Computed values

At the r2SCAN+rVV10//rev-vdW-DF2 level, the reaction Ru(dmpd)2* + O* → Ru(CH3C(CH2)CHC(CH2)CH2)(dmpd)* + OH* on Ru(10-15) precovered with 5.9 O per nm² (1.69 nm² cell, dmpd: 2,4-dimethylpentadienyl) (remark: the same calculation in rev-vdW-DF2 missed its lab check on clean surfaces' barriers; the layer rearranges into a higher form than its reference, and a lower one may exist; the search may have missed a lower arrangement of the layer; it binds differently on the clean surface; the clean surface's cell may differ in width) shows an energy of the transition state less that on the clean surface, both relative to the gas of 1.99 eV. At the rev-vdW-DF2 level, the reaction Rh(C2H4)2(acac)* → Rh(C2H4)(acac)* + C2H4* on Rh(111) precovered with 23.5 B per nm² (1.57 nm² cell, acac: acetylacetonate) (remark: this method missed its lab check on clean surfaces' barriers; the layer has a lower arrangement that the search missed; the surface itself rearranges; the search may have missed a lower arrangement of the layer; it binds differently on the clean surface; the clean surface's value is doubtful) shows an energy of the transition state less that on the clean surface, both relative to the gas of 0.34 eV. According to r2SCAN+rVV10//rev-vdW-DF2, the reaction MoH2(EtCp)2* + O* → MoH2(cyclo[C(CHCH3)CHCHCHCH])(EtCp)* + OH* on Mo(110) precovered with 9.1 O per nm² (1.75 nm² cell) (remark: the same calculation in rev-vdW-DF2 missed its lab check on clean surfaces' barriers; the clean surface's cell may differ in width) has an energy of the transition state less that on the clean surface, both relative to the gas of 1.63 eV. According to RPBE//rev-vdW-DF2, adsorbed CH3OH splitting into adsorbed CH3 and OH on Ir(111) predosed with 1.9 (Cp) per nm² (1.61 nm² cell) (remark: the layer has a lower arrangement that the search missed; it binds differently on the clean surface; the clean surface's cell may differ in width) has an energy of the transition state less that on the clean surface, both relative to the gas of -0.07 eV. At the RPBE//rev-vdW-DF2 level, the surface reaction Si2H6(ads) → SiH3SiH2(ads) + H(ads) on Co/Si-terminated CoSi(100) initially covered with 8.5 Cl adatoms per nm² (1.17 nm² cell) (remark: the layer rearranges into a higher form than its reference, and a lower one may exist; it binds differently on the clean surface) shows an energy of the transition state less that on the clean surface, both relative to the gas of 3.47 eV.